DFT results

LDA gives Mg₃O₈Zn₅ (Pm) (remark: doubtful: it includes the strain energy of another functional's geometry) a ΔH_mix relative to ZnO (R3m) and MgO (R3m) of -7.975 meV atom⁻¹.

r2SCAN gives Mg3ZnO4 (Pm) (remark: doubtful: it includes the strain energy of another functional's geometry) a ΔH_mix relative to ZnO (R3m) and MgO (R3m) of -6.454 meV atom⁻¹.